Computed values

formula & symmetry & case & theory & result \\
\hline
YFeIrSi2 & I-4m2 & - & HSE06 hybrid DFT & D(E) averaged from about 0.2 eV below to about 0.2 eV above E$_{F}$ 0.283 states/eV per atom; modulus of rigidity (Hill average) 111.5 GPa; VRH Young's modulus 274.4 GPa; second-order elastic constant C$_{11}$ 328.5 GPa; second-order elastic constant C$_{12}$ 100.4 GPa; second-order elastic constant C$_{13}$ 96.63 GPa \\
mu-Nb$_{6}$Co$_{7}$ & - & P = 20 GPa & r2SCAN meta-GGA & lattice constant a 4.740 Å; unit cell dimension c 25.09 Å; calculated density 9.897 g/cm3; mean nearest-neighbor separation 2.449 Å; shortest bond length from Co to its first coordination sphere 2.330 Å; distance from cobalt to the furthest atom in its first coordination sphere 2.847 Å \\